Calculated properties

Sn2Ge8Se3S3Te4 (Amm2) by LDA (remark: doubtful: it includes the strain energy of another functional's geometry) → energy of mixing from SnGe4Se3Te2 and SnGe4S3Te2 in the I4mm structure 3.004 meV/atom